First-principles data

[PBE0-D3(BJ)/SMD//B3LYP-D4] the aqueous cleavage of the Ge-H bond of Ge(SiH3)2(OH)-H (a cluster model of SiGe) by water, 3 further explicit waters, in pure water, direct path with no adduct (remark: this method missed its lab check; the change with temperature is unreliable; ωB97M-V's barriers for Ge and SiGe are far above those from measured etch rates): log10 of the Eyring rate per bond in s⁻¹ (80 °C, in pure water) = -10.9, log10 of the Eyring rate per bond in s⁻¹ (160 °C, in pure water) = -8.1